At the B2GP-PLYP-D3(BJ)//ωB97X-D3(BJ) level, the gas-phase dissociative ionization e⁻ + InMe2I → InMeI + CH3⁺ + 2 e⁻ (remark: not checked against measurements) shows a thermodynamic threshold energy at 0 K of 12.31 eV.

At the DD-RSH-CAM level, the point defect F$_{i}$ in B-Ta$_{2}$O$_{5}$ (No. 15) (remark: the guest may have taken a host atom's site) shows a d$_{NN}$(F–Ta) at q = +3 of 1.96 Å, a d$_{NN}$(F–Ta) at q = +2 of 1.94 Å and a d$_{NN}$(F–Ta) at q = +1 of 1.96 Å.

According to r2SCAN+rVV10, a C atom (bonded to 3 C and Ru) of intact adsorbed Ru(EtCp)2 on bare RuAl(110) surface (coverage = 1.00/nm2) (remark: partly dissociated, with a bond stretched by over 18%; at best metastable, as a reacted form is lower) has a minimum C–C bond length of 1.41 Å, a max. C-C bond distance of 1.48 Å, a bond length d(C-Ru) of 2.37 Å and a height h above the top non-H atom of the adsorbate-free slab of 3.1 Å.

At the detailed balance with unit sticking on r2SCAN+rVV10//rev-vdW-DF2 level, CH$_{2}$NH adsorbed on the Co/Si termination of CoSi$_{2}$(110) (remark: the same calculation in rev-vdW-DF2 missed its lab check on binding energies) shows a log10(k$_{des}$/s⁻¹) at 200 °C of -4.9, a log10(k$_{des}$/s⁻¹) at 300 °C of -1.0 and a log10(k$_{des}$/s⁻¹) at 400 °C of 1.6.

At the optB88-vdW//r2SCAN+rVV10 level, (cyclopentadienyl)tris(dimethylamido)hafnium adsorbed on a full inhibitor layer of pyridine (bound by pyridine → C5H4N* + ½ H2; 4.7 per nm²) on bare W(110) (1.48 nm² cell) (remark: not checked against measurements) shows a molecular ΔE$_{ads}$ (negative for binding) of -0.87 eV.

At the r2SCAN+rVV10 level, tetragonal P42/nmc HfO$_{2}$ with In and Nb substituting 12.5% and 12.5% of the cations, respectively (cell and ions relaxed to zero stress, single Hf$_{24}$In$_{4}$Nb$_{4}$O$_{64}$ SQS cell) (remark: the tetragonal cell is distorted, and is tetragonal only on average) shows a ⟨Z*⟩ of In of 3.64 e, a ⟨Z*⟩ of Hf of 5.27 e, a ⟨Z*⟩ of Nb of 6.01 e and a ⟨Z*⟩ of O of -2.58 e.

According to HSE06-D3(BJ)//r2SCAN+rVV10, bis(cyclopentadienyl)dihydridomolybdenum adsorbed on β-Si3N4(0001) with 6.0 OH and 6.0 NH per nm² (1.50 nm² cell) (remark: not checked against measurements; the slab has a lower form) has a molecular ΔE$_{ads}$ (negative for binding) of -0.93 eV.

According to ωB97M-V//r2SCAN+rVV10, the etch step *HfF2 + HF(g) → *HfF2-F + H (on 1 O) (HF splitting its H-F bond; once the site has reacted with 2 HF) on bare monoclinic HfO2(001) (1.06 nm² cell) (remark: not checked against measurements; a barrierless path may exist; a higher saddle may lie on the way; a lower path may exist; the saddle covers only a later part of the step; the saddle may be that of another motion; the surface is metastable, as it has a lower form) has a reaction barrier with respect to the adsorbed reactant of 0.36 eV and a ΔE$_{TS}$ (relative to the separated reactants) of -0.25 eV.